Computed values

Calculations on the (131) face of CrMnB$_3$ (space group Cmcm) (no spin) with DFT-r2SCAN yield a surface energy σ of 1.92 J/m^2. With DFT-r2SCAN, we obtain for the (10$\bar{1}$1) face of Cd$_5$Te$_4$Se (space group P3m1) (remark: perhaps lowered by a distortion) a surface energy σ of 0.30 J/m^2. Calculations on the (211) face of cubic Laves phase ErAl$_2$ with DFT-r2SCAN yield a surface energy σ of 1.48 J/m^2. Calculations on the (101) surface of Cu2MgSnS4 (space group I-4) with DFT-r2SCAN yield a surface energy σ of 0.54 J/m^2. Calculations on the (011) face of orthorhombic InVO$_4$ with DFT-r2SCAN yield a surface energy σ of 0.72 J/m^2. With DFT-r2SCAN, we obtain for the (332) face of Zr$_4$PtGa (space group I422) a surface energy σ of 1.80 J/m^2. Calculations on the (20$\bar{1}$) face of CuIn$_3$Sb$_2$Te$_2$ (space group Cm) with r2SCAN+rVV10 yield a surface energy σ of 0.47 J/m^2. Calculations on the (101) surface of TaV3C2 (space group Imma) with DFT-r2SCAN yield a surface energy σ of 2.93 J/m^2. With DFT-r2SCAN, we obtain for the (210) face of Ni$_2$N (space group P4/mmm) (no spin) a surface energy σ of 1.36 J/m^2. Calculations on the (310) surface of Zr5TaSi4 (space group P4/m) with r2SCAN+rVV10 yield a surface energy σ of 2.49 J/m^2. With r2SCAN+rVV10, we obtain for the (13$\bar{3}$) face of Cu$_2$SnTe$_3$ (space group Cc) a surface energy σ of 0.44 J/m^2. With DFT-r2SCAN, we obtain for the (012) face of Sc$_3$Rh$_2$Ga$_9$ (space group Immm) a surface energy σ of 1.22 J/m^2. With r2SCAN+rVV10, we obtain for the (011) face of LaMg$_5$Ga$_2$ (space group Amm2) a surface energy σ of 0.82 J/m^2. With DFT-r2SCAN, we obtain for the (211) face of Ca$_4$Ta$_6$O$_{19}$ (space group I23) a surface energy σ of 0.99 J/m^2. With DFT-r2SCAN, we obtain for the (331) surface of Mg2Pd (space group Fd-3m) a surface energy σ of 1.11 J/m^2. Calculations on the (10$\bar{1}$0) face of K$_2$Ga$_4$O$_7$ (space group P$\bar{3}$1m) with r2SCAN+rVV10 yield a surface energy σ of 1.07 J/m^2. Calculations on the (20$\bar{2}$5) face of Cs$_2$GeTe$_3$O$_{12}$ (space group R$\bar{3}$m) with DFT-r2SCAN (remark: may be polar) yield a surface energy σ of 1.18 J/m^2. Calculations on the (211) face of Ta$_3$Rh (space group Pm$\bar{3}$n) with DFT-r2SCAN yield a surface energy σ of 2.96 J/m^2. Calculations on the (210) face of LuPt (space group Pnma) with DFT-r2SCAN yield a surface energy σ of 1.23 J/m^2. With DFT-r2SCAN, we obtain for the (110) surface of Ho2AlSi2 (space group Immm) a surface energy σ of 1.33 J/m^2. Calculations on the (001) surface of GdMg2Ru (space group Cmcm) with DFT-r2SCAN yield a surface energy σ of 0.93 J/m^2. Calculations on the (011) face of Mn$_2$FeCoP$_2$ (space group Pmc2$_1$) with DFT-r2SCAN yield a surface energy σ of 1.65 J/m^2. With DFT-r2SCAN, we obtain for the (100) face of cubic SrSnO$_3$ a surface energy σ of 1.26 J/m^2. Calculations on the (10-11) surface of Y2AgS (space group R-3m) with DFT-r2SCAN yield a surface energy σ of 1.02 J/m^2.